We ran RPBE + transition-state theory with r2SCAN vibrations on Al6Re (Cmcm, orthorhombic) (stoichiometric composition) (remark: the same calculation in r2SCAN missed its lab check on diffusion in compounds; a lower path may exist) and found that its Arrhenius activation energy at 300 °C of the net-transport (not tracer) diffusivity of Re (along b) is 3.98 eV, its log10 of the net-transport (not tracer) diffusivity of Re in cm²/s at 100 °C (along b) is -52.4, its log10 of the net-transport (not tracer) diffusivity of Re in cm²/s at 300 °C (along b) is -33.6 and its log10 of the net-transport (not tracer) diffusivity of Re in cm²/s at 400 °C (along b) is -28.4.